{"compound": "amorphous Si3N4 with 4.3 NH2 and 4.3 NH per nm², carrying the product of Mo(CO)6 → Mo(CO)5* + CO", "system": "H2 adsorbed, 1.16 nm² supercell", "method": "optB88-vdW//r²SCAN+rVV10", "remark": "not checked against measurements; one patch of a glass that a learned potential made; the slab has a lower form", "molecular adsorption energy (negative if bound) [eV]": -0.14}
{"compound": "Mo (110), bare", "system": "Mo(CO)6 adsorbed on a full inhibitor layer of (dimethylamino)trimethylsilane (bound by SiMe3(NMe2) → SiC5H14N* + ½ H2; 2.0 per nm²), less one molecule per cell,, 1.54 nm² supercell", "method": "r²SCAN+rVV10", "remark": "not checked against measurements; the adsorbed molecule has taken so much charge that it has all but reacted", "molecular adsorption energy (negative if bound) [eV]": -5.73}
{"compound": "Ru (0001), bare", "system": "phenol adsorbed, 1.01 nm² supercell", "method": "optB88-vdW//r²SCAN+rVV10", "remark": "not checked against measurements", "molecular adsorption energy (negative if bound) [eV]": -2.23}
{"compound": "methylated amorphous SiO2 (a model of SiOCH), with 2.8 Si-CH3 and 1.4 OH per nm²", "system": "tricarbonyl(2,3-dimethylbutadiene)ruthenium adsorbed on a full inhibitor layer of acetic acid (bound by AcOH + OH* → C2H3O2* + H2O; 0.7 per nm²), 1.45 nm² cell", "method": "HSE06-D3(BJ)//r²SCAN+rVV10", "remark": "not checked against measurements; one patch of a glass that a learned potential made; the slab may have a lower form", "molecular adsorption energy (negative if bound) [eV]": -0.68}
{"compound": "amorphous Al2O3 film surface with an areal OH density of 7.2/nm²", "system": "Mo(CO)6 adsorbed on a full inhibitor layer of methanethiol (bound by MeSH + OH* → CH3S* + H2O; 4.5 per nm²), 1.11 nm² supercell", "method": "HSE06-D3(BJ)//r²SCAN+rVV10", "remark": "not checked against measurements; includes a rearrangement of the surface; one patch of a glass that a learned potential made; the slab has a lower form", "molecular adsorption energy (negative if bound) [eV]": -0.79}
{"compound": "Cu (111), bare", "system": "methoxo(methyl)bis(methylcyclopentadienyl)hafnium adsorbed on a full inhibitor layer of 3-hexyne (bound by hexyne → C6H9* + ½ H2; 2.7 per nm²), less one molecule per cell,, 1.48 nm² supercell", "method": "rev-vdW-DF2//r²SCAN+rVV10", "remark": "not checked against measurements", "molecular adsorption energy (negative if bound) [eV]": -0.84}
{"compound": "W (110), bare", "system": "trimethylaluminium adsorbed on a full inhibitor layer of (dimethylamino)trimethylsilane (bound by SiMe3(NMe2) → SiC5H14N* + ½ H2; 2.0 per nm²), less one molecule per cell,, 1.48 nm² supercell", "method": "rev-vdW-DF2//r²SCAN+rVV10", "remark": "not checked against measurements", "molecular adsorption energy (negative if bound) [eV]": -1.86}
{"compound": "bare TiN(100)", "system": "MoOCl4 adsorbed on a full inhibitor layer of acetic acid (bound by AcOH → C2H3O2* + ½ H2; 5.6 per nm²), less one molecule per cell,, 1.78 nm² cell", "method": "optB88-vdW//r²SCAN+rVV10", "remark": "not checked against measurements", "molecular adsorption energy (negative if bound) [eV]": -3.54}
{"compound": "amorphous HfO2 film surface with an areal OH density of 6.7/nm²", "system": "(cyclopentadienyl)tris(dimethylamido)hafnium adsorbed on a full inhibitor layer of 2,2,6,6-tetramethyl-3,5-heptanedione (enol) (bound by Hthd + OH* → C11H19O2* + H2O; 1.7 per nm²), 1.19 nm² supercell", "method": "ωB97M-V//r²SCAN+rVV10", "remark": "not checked against measurements; one patch of a glass that a learned potential made", "molecular adsorption energy (negative if bound) [eV]": -0.89}
{"compound": "silicon (100) surface, 2×1 dimer reconstruction, with one chlorine atom on each dimer atom", "system": "(tert-butyl)phosphine adsorbed, 1.18 nm² supercell", "method": "optB88-vdW//r²SCAN+rVV10", "remark": "not checked against measurements", "molecular adsorption energy (negative if bound) [eV]": -0.39}
{"compound": "Pt (111), bare", "system": "tricarbonyl(1,3-cyclohexadiene)ruthenium adsorbed, 1.07 nm² supercell", "method": "rev-vdW-DF2//r²SCAN+rVV10", "remark": "this method missed its lab check on desorption; its electronic state is in doubt; the adsorbed molecule has a nearly broken bond", "molecular adsorption energy (negative if bound) [eV]": -2.51}
{"compound": "amorphous TiO2 film surface with an areal OH density of 4.1/nm²", "system": "tricarbonyl(trimethylenemethane)ruthenium adsorbed on a full inhibitor layer of 3-hexyne (bound by hexyne + H* → C6H11*; 2.7 per nm²), 1.46 nm² supercell", "method": "HSE06-D3(BJ)//r²SCAN+rVV10", "remark": "not checked against measurements; one patch of a glass that a learned potential made", "molecular adsorption energy (negative if bound) [eV]": -0.51}
{"compound": "bare TiSi2(001) in the C54 phase", "system": "HfCl4 adsorbed on a full inhibitor layer of acetylacetone (enol) (bound by Hacac → C5H7O2* + H*; 2.6 per nm²), 1.57 nm² supercell", "method": "r²SCAN+rVV10", "remark": "not checked against measurements; the slab has a lower form", "molecular adsorption energy (negative if bound) [eV]": -0.54}
{"compound": "native oxide of Co metal (wurtzite CoO(0001) model, 5.7 bridging OH groups per nm²)", "system": "acetic acid adsorbed, 1.40 nm² supercell", "method": "rev-vdW-DF2//r²SCAN+rVV10", "remark": "not checked against measurements; this method nearly closes the oxide's gap", "molecular adsorption energy (negative if bound) [eV]": -0.67}
{"compound": "Cu2O(100) with bridging OH at an areal density of 5.6/nm², standing in for copper's native oxide", "system": "MoCl5 adsorbed on a full inhibitor layer of butylphosphonic acid (bound by BuPO3H2 + OH* → PC4H10O3* + H2O; 5.6 per nm²), less one molecule per cell,, 1.43 nm² supercell", "method": "r²SCAN+rVV10", "remark": "not checked against measurements; its electronic state is in doubt; the adsorbed precursor is ionized, so this holds only at about one per cell; the reference layer relaxed to a lower form", "molecular adsorption energy (negative if bound) [eV]": -1.29}